## La,Mo-codoped polar orthorhombic ZrO2 (Pca2₁) with 12.5% La and 6.25% Mo on the cation sites, stress-free, Zr26La4Mo2O64 SQS supercell, one configuration
r²SCAN+rVV10 results
remark: not checked against measurements; uncertain, as one strain is very soft
Hill average of the bulk modulus, KH: 168 GPa
shear modulus (Voigt–Reuss–Hill average): 79 GPa

## (Gd,Si):Hf0.5Zr0.5O2, tetragonal P42/nmc, 6.25% Gd plus 3.12% Si cation-site substitution with compensating vacancies on 1.56% of O sites, stress-free, Zr15Hf14Gd2SiO63 SQS supercell, one configuration
r²SCAN+rVV10 results
remark: not checked against measurements
Hill average of the bulk modulus, KH: 198 GPa
shear modulus (Voigt–Reuss–Hill average): 64 GPa

## Ge,Ti-codoped polar orthorhombic ZrO2 (Pca2₁) with 6.25% Ge and 6.25% Ti on the cation sites, stress-free, Zr28Ge2Ti2O64 SQS supercell, one configuration
DFT-r2SCAN results
remark: not checked against measurements; the polar phase is strongly distorted; uncertain, as one strain is very soft
Hill average of the bulk modulus, KH: 166 GPa
shear modulus (Voigt–Reuss–Hill average): 65 GPa

## P21/c Hf0.5Zr0.5O2 with 9.38% of the cations replaced by La and 9.38% by V, stress-free, Hf13Zr13La3V3O64 SQS supercell, one configuration
r²SCAN+rVV10 results
remark: not checked against measurements
Hill average of the bulk modulus, KH: 154 GPa
shear modulus (Voigt–Reuss–Hill average): 68 GPa

## HfO2 (polar orthorhombic, No. 29) doped with Y on 3.12% of cation sites and H on 1.56% of anion sites, stress-free, Hf31YO63H SQS supercell, one configuration
DFT-HSE06 results
remark: not checked against measurements
Hill average of the bulk modulus, KH: 218 GPa
shear modulus (Voigt–Reuss–Hill average): 116 GPa